First-principles data

Crystal, Symmetry, System, Theory, Cubic forces at classical thermal displacements percent of harmonic, Four phonon percent of heat carrying phonons scattering, Tunnelling percent of conductivity
MnZr2TaO8, "C2/m, no. 12", calculated at 600 K, r2SCAN+U, 21, 17, 22
YCuS2, "P212121, no. 19", calculated at 300 K, r2SCAN, 21, 12, 26